Calculated properties

Within OFR2, Y2SbO2 [#139] is found to have a calculated band gap of 0.00 eV. Y6Pb3O2 [I4/mmm] was studied in DFT-HSE06, where its calculated band gap equals 0.00 eV. Within DFT-HSE06, Ta2Nb7 [C2/m] (-1% biaxial strain in the (100) plane) is found to have a calculated band gap of 0.00 eV. Within DFT-HSE06, NaLi3B2F10 [#12] ((001) biaxial strain, ε∥ = +1%, ε⊥ = 0) is found to have a calculated band gap of 9.48 eV.